Computed values

Compound  Space group  Case  Method  Electron affinity [eV]  expt.
(11-20)-oriented Mg<sub>2</sub>PCl surface  P-6m2, No. 187  slab thickness = 11.2 Å  HSE06@PBE  3.1  -
PbFCl-type PrOCl  P4/nmm  (100) surface, 4.0 Å film  PBE  4.3  -
PbFI  -  sheet, under +1.5% of biaxial strain in its plane  HSE06  4.1  -
BiSbI<sub>6</sub>  R3, No. 146  two-dimensional crystal, 2-layer stack  PBE+D3  3.9  -
(100)-oriented AlB<sub>2</sub>N<sub>3</sub> surface  I-4m2, No. 119  slab thickness = 5.4 Å  WC  3.8  -
(11-20)-oriented Al<sub>2</sub>CTe surface  R3m, No. 160  slab thickness = 5.5 Å  PBEsol  4.2  -
(001)-oriented LiI surface  Fm-3m, No. 225  slab thickness = 11.8 Å  HSE06@PBE  1.4  LiI (Fm-3m): electron affinity = 1.4 eV
Cs<sub>2</sub>O  -  film with its surfaces parallel to the (11-20) planes, film thickness ~8 Å  PBE+D3(BJ)  1.4  -
(110)-oriented CdMgTe<sub>2</sub> surface  I-42d, No. 122  slab thickness = 6.9 Å  PBEsol  3.6  -
(11-20)-oriented Al<sub>2</sub>B<sub>3</sub>As<sub>5</sub> surface  R3m, No. 160  slab thickness = 3.6 Å  PBEsol  4.0  -
(100)-oriented Zn<sub>5</sub>S<sub>3</sub>SeTe surface  Imm2, No. 44  slab thickness = 7.9 Å  LDA  3.8  -
(10-11)-oriented Sc<sub>2</sub>O<sub>3</sub> surface  R-3c, No. 167  slab thickness = 8.9 Å  WC  2.0  -